DFT results

According to r²SCAN, Ba₂Lu₂O₅ in P4/mmm, no. 123 has a m_e* (DOS) of 0.70 m₀, an effective conduction band density of states (300 K) of 1.5e+19 cm^-3, a ΔE to next CB of 2.85 eV, a m_h of 1.8 m₀, a m*_DOS,h of 6.8 m₀ and an effective valence band density of states (300 K) of 4.4e+20 cm^-3. At the r2SCAN+rVV10 level, TbTmH₂Br₄ in P6̄m2, no. 187 shows a m_e* (DOS) of 4.8 m₀, an effective conduction band density of states (300 K) of 2.6e+20 cm^-3, a ΔE to next CB of 0.12 eV, a m_h of 1.5 m₀, a m*_DOS,h of 1.8 m₀ and an effective valence band density of states (300 K) of 6.3e+19 cm^-3. According to r²SCAN, AgScSi₂O₆ in C2/c, no. 15 has a m_e* (DOS) of 0.50 m₀, an effective conduction band density of states (300 K) of 8.8e+18 cm^-3, a ΔE to next CB of 1.14 eV, a m_h of 6.5 m₀, a m*_DOS,h of 8.4 m₀ and an effective valence band density of states (300 K) of 6.1e+20 cm^-3. According to r2SCAN+rVV10, Rb₂Zn₂Se₂S in C2/m, no. 12 has a m_e* (DOS) of 0.25 m₀, an effective conduction band density of states (300 K) of 3.1e+18 cm^-3, a ΔE to next CB of 0.93 eV, a m_h of 1.2 m₀, a m*_DOS,h of 3.6 m₀ and an effective valence band density of states (300 K) of 1.7e+20 cm^-3. According to r2SCAN+rVV10, K₃Pr₂HoSe₆ in C2/m, no. 12 has a m_e* (DOS) of 1.4 m₀, an effective conduction band density of states (300 K) of 4e+19 cm^-3, a ΔE to next CB of 0.34 eV, a m_h of 0.74 m₀, a m*_DOS,h of 1.4 m₀ and an effective valence band density of states (300 K) of 4e+19 cm^-3. According to r²SCAN, diholmium trisulfide in P2₁/m, no. 11 has a m_e* (DOS) of 0.73 m₀, an effective conduction band density of states (300 K) of 1.6e+19 cm^-3, a ΔE to next CB of 0.09 eV, a m_h of 1.2 m₀, a m*_DOS,h of 1.1 m₀ and an effective valence band density of states (300 K) of 3e+19 cm^-3. At the r2SCAN+rVV10 level, La2IBr5 in Pm shows a m_e* (DOS) of 14 m₀, an effective conduction band density of states (300 K) of 1.3e+21 cm^-3, a ΔE to next CB of 0.00 eV, a m_h of 1.7 m₀, a m*_DOS,h of 1.9 m₀ and an effective valence band density of states (300 K) of 6.5e+19 cm^-3. At the r2SCAN+rVV10 level, Cs2HgSeBr6 in I4/mmm shows a m_e* (DOS) of 1.3 m₀, an effective conduction band density of states (300 K) of 3.9e+19 cm^-3, a ΔE to next CB of 0.74 eV, a m_h of 0.81 m₀, a m*_DOS,h of 3.6 m₀ and an effective valence band density of states (300 K) of 1.7e+20 cm^-3.